Computed values

Fe3Al9Si (iron aluminum silicide) (No. 194) by r2SCAN → mean Bader basin volume (Fe) 24.1 Å³, mean Bader basin volume (Al) 10.0 Å³, mean Bader basin volume (Si) 16.2 Å³